First-principles data

Compound, Method, Remark, Density of states within about 0.4 eV of the Fermi level [states/eV per atom]
body-centered cubic gold, r²SCAN, -, 0.273
B1 tantalum carbide, GGA-PBE, doubtful, 0.308